Calculated properties

When Si: the Si(001) surface with 2 Sn and 2 H added, structure 25a53b is calculated with PBEsol, the E − E_start is -3.00 eV. We ran PBEsol on HfO2: monoclinic HfO2 with 1 Ti added, and 1 Hf and 1 O removed, structure 5ac657 and found that its E − E_start is -0.63 eV. We ran PBEsol on CdTe: CdTe with 1 In and 1 P added, and 1 Cd and 2 Te removed, in charge state −2, structure ec6b93 and found that its E − E_start is 0.61 eV. We ran PBEsol on GaN: GaN with 1 C, 1 Si and 2 H added, and 1 Ga removed, in charge state +2, structure 063faa and found that its E − E_start is -3.97 eV. We ran PBEsol on SiO2: α-quartz with 2 N, 1 P and 1 H added, and 1 O and 1 Si removed, in charge state +1, structure 99fa56 and found that its E − E_start is -1.58 eV. We ran PBEsol on In2O3: In2O3 with 3 O removed, in charge state +2, structure a92bfe and found that its E − E_start is 0.01 eV. When Cu: the Cu(111) surface with 1 F and 2 S added, structure a04455 is calculated with PBEsol, the E − E_start is 1.18 eV. We ran PBEsol on AlN: AlN with 1 C added, and 1 Al and 2 N removed, in charge state +1, structure 3e9123 and found that its E − E_start is -2.48 eV. We ran PBEsol on MoS2: monolayer MoS2 with 2 Mo and 1 Pd added, structure 20aa3c and found that its E − E_start is -3.10 eV. We ran PBEsol on SiC: 4H-SiC with 1 N added, and 1 C and 1 Si removed, in charge state −1, structure a7a05f and found that its E − E_start is -1.47 eV.